[GLLB-SC] B2Se3 (diboron triselenide) (R-3c, no. 167): mean electron mass = 0.39 electron masses
[r²SCAN] InBGaAl2N5 (R3m, no. 160): mean electron mass = 0.30 electron masses
[LDA] Li4NCl (R-3m, no. 166), (0001)-plane biaxial strain: -3%: mean electron mass = 0.41 electron masses
[PBEsol+D3(BJ)] Rb4Si2GeCS2 (Cm, no. 8), under uniaxial strain of +2.4% in the [100] direction: mean electron mass = 0.63 electron masses
[PBE+U] ordered Ba0.5Sr0.5Zr0.5Ti0.5O3 (Pmm2, no. 25) (remark: doubtful: the result may have an error that comes from the set-up or the analysis): mean electron mass = 1.08 electron masses
[PBE] Ga2B3N3P2 (Cm, no. 8), external pressure of 5 GPa: mean electron mass = 0.41 electron masses
[LDA] Ba3W2O9 (R-3c, no. 167), +1.5% shear deformation between [1-100] and [0001] (remark: doubtful): mean electron mass = 2.52 electron masses
[PBE+D3(BJ)+SOC] InSe (indium(II) selenide), sheet, both in-plane lattice constants changed by +1.5%: mean electron mass = 0.17 electron masses